| formula | case | theory | remark | result |
|---|---|---|---|---|
| Mg_2 cluster on monolayer MoTe2 | lowest form found, unreacted with the surface | rev-vdW-DF2 | the same calculation in r2SCAN+rVV10 missed its lab check; a cluster changed between flat and heaped in this method | Eb = [n E_adatom/slab − E_cluster/slab − (n − 1) E_slab]/n 0.13 eV; detachment energy of one atom to an isolated adatom 0.25 eV; energy per metal atom referenced to the bulk phase of the metal 0.95 eV; per-atom atomization energy of the supported cluster, to free atoms and the bare surface 0.42 eV |
| H/Si(110) at a coverage of one H on every top-layer Si atom | etch step (*Si)(*SiH)2SiH + F(g) → (*Si)(*SiH)2Si• + HF(g) (F• taking H), 1.25 nm² cell | HSE06-D3(BJ)//r²SCAN+rVV10 with a ωB97M-V cluster correction | r2SCAN+rVV10 missed its lab check on barriers; a lower path may exist; no saddle was found; semilocal DFT tends to lower or remove radicals' barriers | max(E_later − E_earlier) over all pairs of states on the reaction pathway, desorption included 0.12 eV |